Crystal	Symmetry	Method	Mean interband ε2 from 800 to 2500 nm
tetragonal Mn₃Ge	-	r2SCAN	23
Mg₂Pt₉Au	P4/mmm	r2SCAN	60
Ba4Pt3Ga	Pmm2	r2SCAN	18
Sc₃AuO	I4/mcm	r2SCAN	21
La₂Ir₄ZnSn₃	P4̄m2	r2SCAN	28
Er₅Si₃C	P6₃/mcm	r2SCAN	22
LaPdCuAl₅	Imm2	r2SCAN	28
BaMgIn₂Ge	Imm2	r2SCAN	27